Calculated properties

[r²SCAN+rVV10] SbTe2(01-11) (P-3m1): surface energy per unit area = 0.29 J/m^2